Computed values

Calculations on a (001) slab of monoclinic GeMn4 (C2/m, #12) with DFT-r2SCAN yield a work function φ of 4.87 eV.
With r2SCAN+rVV10, we obtain for the (112) surface of Cr2Mn3 (I4/mmm) a work function φ of 4.24 eV.
With DFT-PBEsol, we obtain for the (21-30) surface of Mn2B5 (P63/mmc) (no spin) a work function φ of 4.67 eV.
Calculations on a (112) slab of tetragonal Al2FeRh (I4/mmm, #139) with DFT-r2SCAN yield a work function φ of 4.73 eV.